First-principles data

HSE06 ΔSCF on r2SCAN+rVV10 geometries predicts that a Si atom (bonded to H and 3 N, and to O of the surface) of intact adsorbed SiH(NMe2)3 on clean monoclinic ZrO2(-111) surface (coverage 0.75 × 10¹⁴ cm⁻²) (remark: not checked against measurements) has a shift in Si 2p3/2 binding energy relative to Si bonded to H and 3 N in SiH(NMe2)3 gas of -0.19 eV.
HSE06 ΔSCF on r2SCAN+rVV10 geometries predicts that a Si atom (bonded to 4 Cl) of intact adsorbed SiCl4 on amorphous HfO2 with a surface fluorine density of 6.7 nm⁻² (coverage 0.84 × 10¹⁴ cm⁻²) (remark: not checked against measurements; one small patch, and a learned potential made the glass; the surface is metastable, as it has a lower form; at best metastable, as a reacted form is lower) has a shift in Si 2p3/2 core ionisation energy relative to silicon attached to 4 Cl in SiCl4 gas of -0.11 eV.
PBEsol ΔSCF on r2SCAN+rVV10 geometries gives a Si atom (in ClH2Si; bonded to 2 H and Cl, and to O of the surface) of reacted SiH2Cl2 (split into ClH2Si (on Cu and O) and Cl (on Cu)) on pristine Cu2O(111) (coverage 0.81 × 10¹⁴ cm⁻²) (remark: not checked against measurements; another termination may be more stable; the surface is metastable, as it has a lower form; includes a rearrangement of the slab; other products may be lower; less sure, as electrons probably drifted into a level that the hole pulls down) a Si 2p3/2 XPS chemical shift vs. Si bonded to 2 H and 2 Cl in SiH2Cl2 vapor of -1.52 eV.
PBEsol ΔSCF on r2SCAN+rVV10 geometries predicts that a Si atom (in a molecule with no bond to the surface; bonded to 3 O and C) of intact adsorbed SiPh(OMe)3 on α-cristobalite SiO2(101) with 2.4 OSiMe3 and 2.4 OH per nm² (coverage 0.61 per nm²) (remark: not checked against measurements; one of several forms of this termination) has a Si 2p3/2 core-level shift referenced to Si with 3 O neighbours and one C neighbour in SiPh(OMe)3 vapour of -0.19 eV.